* tetragonal Ti5WRu4 (P4/mmm), on the lattice of V5WRu4: DFT (PBEsol) DOS within ~0.2 eV of E_F 0.498 states/eV per atom, polycrystalline shear modulus in the Voigt-Reuss-Hill approximation 127.5 GPa, E_VRH 336.3 GPa, elastic tensor component C11 507.6 GPa, elastic tensor component C12 228.2 GPa, elastic tensor component C13 198.9 GPa
* tetragonal ErCoC (P42/mmc), -0.8% uniaxial strain along [100]: hybrid DFT (HSE06) DOS within ~0.2 eV of E_F 0.208 states/eV per atom, spin polarisation near the Fermi level 23.08 %, maximum site-projected spin moment 2.971 Bohr magnetons
* Zr6SiAs2 (P-62m): BEEF-vdW DOS within ~0.2 eV of E_F 0.362 states/eV per atom
* monoclinic Ta3TeSe5 (Cm): HSE06+D3(BJ) (remark: doubtful) DOS within ~0.2 eV of E_F 0.331 states/eV per atom
* hexagonal Mg2CuAl (P63/mmc): DFT (r2SCAN) DOS within ~0.2 eV of E_F 0.279 states/eV per atom
* monoclinic ordered Sn0.5Si3.5C (Cm): DFT-LDA DOS within ~0.2 eV of E_F 0.047 states/eV per atom
* trigonal Ge3SSe3Te2 (P3m1), -1.2% biaxial strain in the (0001) plane: optB88-vdW DOS within ~0.2 eV of E_F 0.532 states/eV per atom
* Fe6Ga2N (P4/mmm), +2.4% biaxial strain in the (001) plane: DFT (PBEsol) DOS within ~0.2 eV of E_F 0.821 states/eV per atom, spin polarisation near the Fermi level -39.18 %, maximum site-projected spin moment 2.173 Bohr magnetons, strain energy 8.111 meV/atom, ⟨σ_∥⟩ (tension positive) 4.403 GPa
* trigonal SrLaPt2P2 (P-3m1), +2% biaxial strain in the (0001) plane, other dimensions held: hybrid DFT (HSE06) DOS within ~0.2 eV of E_F 0.157 states/eV per atom
* LaIrSi2 (Cmcm): DFT (r2SCAN) DOS within ~0.2 eV of E_F 0.491 states/eV per atom
* hexagonal SrPdAl (P-62m), on the lattice of SrPdIn: DFT-LDA DOS within ~0.2 eV of E_F 0.585 states/eV per atom
* tetragonal Mg2Pt2ZnIn (P-4m2), at 8 GPa: DFT (PBEsol) DOS within ~0.2 eV of E_F 0.402 states/eV per atom